DFT results

4-atom Zn cluster on bare β-Si3N4(0001), without surface reaction; HSE06+D3(BJ)//r2SCAN+rVV10 (remark: the same calculation in r2SCAN+rVV10 missed its lab check; the surface is metastable, as it has a lower form); heaped or upright minus flat-lying energy difference: 0.31 eV
Pt_4/m-HfO2(-111) with 2.3 terminal OH/nm² and 2.3 bridging OH/nm², without surface reaction; HSE06+D3(BJ)//r2SCAN+rVV10 (remark: the same calculation in r2SCAN+rVV10 missed its lab check); heaped or upright minus flat-lying energy difference: -0.73 eV
a 3-atom Co cluster on bare rutile TiO2(110), unreacted with the surface; PBEsol (remark: the same calculation in r2SCAN+rVV10 missed its lab check; an atom lies within the surface; the lowest form lies wholly beneath the top layer; the two forms lie at unlike depths, so it's no preference of shape; depends on the slab's thickness); heaped or upright minus flat-lying energy difference: 1.01 eV
adsorbed cobalt cluster of 6 atoms on clean AlN(10-10), without surface reaction; HSE06+D3(BJ)//r2SCAN+rVV10 (remark: the same calculation in r2SCAN+rVV10 missed its lab check; a larger cell may hold a lower, longer shape; the flat form isn't level); heaped or upright minus flat-lying energy difference: -0.05 eV
In6 adsorbed on single-layer 1T-SnS2, without surface reaction; HSE06+D3(BJ)//r2SCAN+rVV10 (remark: the same calculation in r2SCAN+rVV10 missed its lab check; a larger cell may hold a lower, longer shape; rests on an intact structure that is metastable against reacting with the surface); heaped or upright minus flat-lying energy difference: 0.68 eV
Mg_2 on fully CH3-terminated Si(111) (one CH3 on each top Si atom), without surface reaction; r2SCAN+rVV10 (remark: this method missed its lab check); heaped or upright minus flat-lying energy difference: 0.12 eV
Mn cluster with 5 atoms on Ag(111), without surface reaction; PBEsol (remark: the same calculation in r2SCAN+rVV10 missed its lab check); heaped or upright minus flat-lying energy difference: 0.15 eV
a 6-atom Au cluster on bare RuO2(110), unreacted with the surface; r2SCAN+rVV10 (remark: this method missed its lab check; the slab's magnetism may be an artefact); heaped or upright minus flat-lying energy difference: 0.01 eV
adsorbed bismuth cluster of 6 atoms on clean TiC(100), without surface reaction; r2SCAN+rVV10 (remark: this method missed its lab check; a larger cell may hold a lower, longer shape); heaped or upright minus flat-lying energy difference: 0.86 eV
adsorbed titanium cluster of 3 atoms on single-layer MoSe2, without surface reaction; r2SCAN+rVV10 (remark: this method missed its lab check; rests on an intact structure that is metastable against reacting with the surface); heaped or upright minus flat-lying energy difference: 2.25 eV
3-atom Bi cluster on H-terminated Ru(0001), H in fcc sites at full monolayer coverage, without surface reaction; PBEsol (remark: the same calculation in r2SCAN+rVV10 missed its lab check); heaped or upright minus flat-lying energy difference: 2.61 eV
In4 adsorbed on single-layer 1T-PtSe2, without surface reaction; PBEsol (remark: the same calculation in r2SCAN+rVV10 missed its lab check); heaped or upright minus flat-lying energy difference: 0.55 eV
Sn cluster with 3 atoms on Ir(111), without surface reaction; PBEsol (remark: the same calculation in r2SCAN+rVV10 missed its lab check); heaped or upright minus flat-lying energy difference: 2.44 eV
supported Cu_3 cluster on the θ-TaN(0001) surface with a complete NH layer in the next N positions, without surface reaction; PBEsol (remark: the same calculation in r2SCAN+rVV10 missed its lab check; rests on an intact structure that is metastable against reacting with the surface; an idealized termination); heaped or upright minus flat-lying energy difference: -1.00 eV
adsorbed niobium cluster of 2 atoms on single-layer WS2, without surface reaction; HSE06+D3(BJ)//r2SCAN+rVV10 (remark: the same calculation in r2SCAN+rVV10 missed its lab check); heaped or upright minus flat-lying energy difference: 1.24 eV
a 5-atom Re cluster on bare ZrN(100), unreacted with the surface; RPBE (remark: the same calculation in r2SCAN+rVV10 missed its lab check; the program warned about an electronic state; the flat form isn't level); heaped or upright minus flat-lying energy difference: -1.29 eV
a 2-atom Zn cluster on bare GaAs(110), unreacted with the surface; r2SCAN+rVV10 (remark: this method missed its lab check); heaped or upright minus flat-lying energy difference: 0.40 eV
3-atom Co cluster supported on α-cristobalite SiO2(101) with a single-silanol density of 4.9 nm⁻², without surface reaction; rev-vdW-DF2 (remark: the same calculation in r2SCAN+rVV10 missed its lab check; may include a change of the surface itself; rests on an intact structure that is metastable against reacting with the surface); heaped or upright minus flat-lying energy difference: -0.30 eV
adsorbed bismuth cluster of 6 atoms on clean TaC(100), without surface reaction; PBEsol (remark: the same calculation in r2SCAN+rVV10 missed its lab check); heaped or upright minus flat-lying energy difference: -0.35 eV
Fe5 cluster on freestanding monolayer MoS2 with one in 16 top S atoms missing, without surface reaction; r2SCAN+rVV10 (remark: this method missed its lab check; the flat form isn't level); heaped or upright minus flat-lying energy difference: -1.37 eV
Co_4/m-WO3(001) (clean surface), without surface reaction; r2SCAN+rVV10 (remark: this method missed its lab check; an atom lies within the surface; the heaped form may be barely stable, or a saddle); heaped or upright minus flat-lying energy difference: 0.21 eV
adsorbed tungsten cluster of 4 atoms on clean RuAl(110), without surface reaction; PBEsol (remark: the same calculation in r2SCAN+rVV10 missed its lab check); heaped or upright minus flat-lying energy difference: 1.20 eV